DFT results

| crystal | space group | theory | result |
|---|---|---|---|
| YCd₂In intermetallic | P4/mmm | r2SCAN, harmonic | minimum optical phonon frequency at q = 0 (r2SCAN, imaginary given as negative) 80 1/cm; largest vibrational wavenumber at the Brillouin-zone centre (r2SCAN, LO shift omitted) 164 1/cm; lowest phonon frequency at cell-doubling wave vectors from r2SCAN (negative values denote imaginary modes) 29 1/cm; frequency of the leading phonon instability in r²SCAN (negative, 0 if no mode is unstable) 0 1/cm; maximum phonon energy ħω_max (r²SCAN) 165 1/cm; avg. phonon freq. (DFT, r2SCAN) 96 1/cm |
| ordered W₀.₅Mo₀.₅Te₂ | P6̄m2 | HSE06 | assured hole density-of-states effective mass (HSE06) 0.39 m₀; average in-plane hole effective mass (HSE06) 0.52 m₀ |
| KGeBrF₂ | P2₁ | r2SCAN+rVV10 | highest zone-centre vibrational wavenumber excluding the longitudinal-optical (LO) shift 545 1/cm; dS/dΩ of the strongest Raman line within 120–400 cm⁻¹ 49.6 10⁻⁹ per cm and steradian; total Raman scattering efficiency in the 120–400 cm⁻¹ range (excluding LO modes) 149.0 10⁻⁹ per cm and steradian; Raman area ratio A_peak/A_total (strongest peak within 120–400 cm⁻¹ over full spectrum) 12 % |
| barium lead sulfide BaPb₂S₃ | Immm | r2SCAN+rVV10 | m*_DOS,e 1.10 m₀; minimum directional electron effective mass 0.15 m₀; m*_e along the heaviest axis 1.37 m₀; vertical energy gap from the conduction band edge to the next band up 0.59 eV; valence-band DOS effective mass 1.00 m₀; m_h* along the lightest direction 0.25 m₀ |